DFT results

Within r2SCAN+rVV10, rhombohedral Ag1 Ta4 Te8 (space group #166) is found to have an average Bader volume of Ag of 21.1 Å³, an average Bader volume of Ta of 15.8 Å³ and an average Bader volume of Te of 34.5 Å³.